DFT results

Compound	Symmetry	System	Functional	Remark	Result
MoPt4Ni3	C2/m, #12	neutral nickel vacancy (next to 4 Mo and 8 Pt), calculated in a cell of 32 atoms	r²SCAN	-	mean outward shift of the defect site's first shell of neighbours -0.029 Å; largest shift of a host atom 0.042 Å
Zr2Sn3S10	P-3m1, #164	bismuth replacing tin (site 2 of 2), substituted fraction x = 1/9	r2SCAN+D3(BJ)	-	substitution energy 1.46 eV
NaRhS2	P-3m1	(11-20) surface, 10.8 Å film	HSE12s	-	calculated smallest direct gap 1.482 eV
ilmenite-type nickel titanate	-	silver replacing nickel, substituted fraction x = 1/8	GGA-PBEsol	not the ground state	net spin moment of the cell 13 μB; largest spin moment on one atom 1.478 μB
sodium tetrathiotantalate	I-42m, #121	-	BEEF-vdW	-	calculated widest gap near the Fermi level 2.834 eV; calculated gap between filled and empty levels 2.834 eV
BeTlBr3	C2/m	(001) surface, 10.8 Å film	DFT-LDA	doubtful: it includes the strain energy of another functional's geometry	surface energy 0.10 J/m²
HfPd14Ag	P4/mmm, #123	neutral palladium vacancy (site 3 of 5), calculated in a cell of 32 atoms	DFT-LDA	-	density of states within about 0.4 eV of the Fermi level 1.187 states/eV per atom
Al8P5Bi3	Pm, #6	-	GGA-PBEsol	-	shear modulus (Hill average) 32.83 GPa; Young's modulus (Hill average) 84.04 GPa; highest zone-centre vibration of the computed cell 421.1 cm⁻¹; Poisson's ratio (Hill average) 0.280; longitudinal speed of sound in a polycrystal 4.991 km/s; transverse speed of sound in a polycrystal 2.759 km/s
mercury tungstate	C2/c, #15	zinc replacing mercury, substituted fraction x = 1/4	r2SCAN+D3(BJ)	-	substitution energy -1.95 eV
Mn13Si3	Pm-3m	-	r²SCAN	doubtful	density of states within about 0.4 eV of the Fermi level 0.653 states/eV per atom; spin polarisation near the Fermi level 72.81 %; largest spin moment on one atom 3.021 μB
LiMnIrO6	P312, #149	(11-20) surface, 5.0 Å thick	r²SCAN	-	largest spin moment on one atom 1.569 μB
Zr5Te4	I4/m, #87	-	WC	-	density of states within about 0.4 eV of the Fermi level 0.682 states/eV per atom
Mg2Ga	P-62m, #189	-	v2-sregTM	-	calculated band gap 0.00 eV
Pb4Sn4Se2TeS5	Immm, #71	-	vdW-DF2	doubtful: it includes the strain energy of another functional's geometry	energy of mixing from Pb2Sn2SeTe3 and Pb2Sn2SeS3 in the Cmmm structure 21.72 meV/atom
V3Mo2Rh	P4/mmm	(101) surface, 8.6 Å film	BEEF-vdW	doubtful: it includes the strain energy of another functional's geometry	surface energy 2.83 J/m²
MgAlGaHfO6	R3, #146	-	r2SCAN0	doubtful: it includes the strain energy of another functional's geometry	energy of mixing from MgGa2HfO6 and MgAl2HfO6 in the R3 structure 4.358 meV/atom
InGa3Al2Sb6	C2, #5	neutral gallium vacancy (site 2 of 3), calculated in a cell of 36 atoms	GGA-PBEsol	-	calculated widest gap near the Fermi level 0.222 eV; calculated gap between filled and empty levels 0.000 eV
CaPbSn2O6	P4/mmm, #123	-	r²SCAN	-	lattice constant a 4.051 Å; lattice constant c 8.105 Å; density 7.248 g/cm³; mean distance to the nearest neighbour 2.185 Å; mean distance from Ca to its 12 nearest neighbours 2.833 Å
BeCd4Te5	I-4, #82	selenium replacing tellurium (next to 4 Cd), substituted fraction x = 1/20	PET-OMat-S (machine-learned potential)	-	substitution energy -0.34 eV
As3SeS2Cl3	R3, #146	-	HSE06+D3(BJ)	-	hole mass (harmonic mean over directions) 0.901 m_e; highest zone-centre vibration of the computed cell 346.9 cm⁻¹; energy of mixing from AsSeCl and AsSCl in the P3m1 structure 0.525 meV/atom
monoclinic tungsten diphosphide	-	tin replacing phosphorus (8-fold site), substituted fraction x = 1/24	GGA-PBEsol	-	density of states within about 0.4 eV of the Fermi level 0.319 states/eV per atom
Ba3SrCa2O6	P-62m, #189	-	SevenNet-0 (machine-learned potential)	-	bulk modulus 74 GPa
SnGeS2Se2	P21/m	sheet, 4 layers	r²SCAN	-	hole mass (harmonic mean over directions) 0.446 m_e
VTeSe4	C2/m	sheet, 1 layer	HSEsol	doubtful	calculated band gap 0.32 eV
CaSc4Se5	C2/m, #12	neutral calcium-on-scandium antisite defect (site 1 of 2), calculated in a cell of 30 atoms	r²SCAN	-	density of states within about 0.4 eV of the Fermi level 0.447 states/eV per atom
MoTlOI4	C2, #5	nanosheet, 1 monolayer	r²SCAN	not the ground state; doubtful: it includes the strain energy of another functional's geometry	formation energy -0.90 eV per atom
HgZn2Te3	Cc, #9	(010) surface, 13.2 Å thick	HSEsol	-	ionization potential 5.58 eV
Zr4CoPt	P4/mcc, #124	(101) surface, 8.3 Å thick	r²SCAN	-	density of states within about 0.2 eV of the Fermi level 1.024 states/eV per atom
Au6Ag	P4/mmm	-	r2SCAN+rVV10	-	density of states within about 0.4 eV of the Fermi level 0.232 states/eV per atom
ScInS3	-	neutral S vacancy (next to 1 In and 2 Sc) in a sheet, 20-atom cell	HSE	-	calculated widest gap near the Fermi level 2.476 eV; calculated gap between filled and empty levels 2.476 eV
Fe2Pt3Ni	P4/mmm, #123	(110) surface, 7.6 Å thick	HSEsol	doubtful: the run may have ended in a false, metastable or unconverged electronic or spin state	net magnetic moment 1.52 μB per atom
Au2Ag12In5	C2/m, #12	(110) surface, 13.3 Å thick	HSE	-	calculated band gap 0.00 eV